DFT results

Within DFT-PBEsol, SnSi$_{6}$Ge$_{7}$ (space group R3m, #160) (+2% uniaxial strain along [0001]) is found to have a ΔE vs. the undeformed cell of 3.958 meV atom⁻¹ and a uniaxial stress (tension positive) of 2.920 GPa.

Within AM05, PtNiTe$_{2}$ (space group R3m, #160) (-1.6% biaxial strain in the (0001) plane) is found to have a density of states N(E) averaged over approximately E$_{F}$ ± 0.2 eV of 0.489 states/eV per atom and a mean Fermi velocity ⟨v$_{F}$⟩ of 7.131 10⁵ m/s.

A 2D sheet of PdTaNbS$_{6}$ was studied in DFT-PBEsol (remark: doubtful: it includes the strain energy of another functional's geometry), where its formation energy per atom equals -0.93 eV atom⁻¹.

Within DFT-r2SCAN, YTi$_{2}$Pb$_{2}$Sb (space group P4mm, #99) (at 2 GPa) is found to have a density of states N(E) averaged over approximately E$_{F}$ ± 0.2 eV of 0.814 states/eV per atom.